Calculated properties

We ran transition-state theory on rev-vdW-DF2//r2SCAN+rVV10 (no better than guessing on published processes) on the initial uptake of bis(tert-butylimido)bis(dimethylamido)molybdenum after the inhibitor butanal (100 Pa; a layer with a one-molecule gap in each cell wherever it stays) on clean TiN(100) vs. a-Al2O3 with 7.2 OH/nm² (p_precursor = 10 Pa) (remark: this method missed its lab check on sticking probabilities; first steps on ideal surfaces, not a film's selectivity; one patch of a glass that a learned potential made; the limits are for a further step that takes 1 s or no time; the slab has a lower form; this approach missed its lab check on selectivity; uptake on Al2O3 is rough; uptake on TiN(100) is rough) and found that its lower limit of log10(uptake rate on TiN(100) / uptake rate on Al2O3) at 250 °C is -29.5, its lower limit of log10(uptake rate on TiN(100) / uptake rate on Al2O3) at 350 °C is -26.8, its upper limit of lg(R_TiN(100)/R_Al2O3) at T = 250 °C is -28.2 and its upper limit of lg(R_TiN(100)/R_Al2O3) at T = 350 °C is -23.5.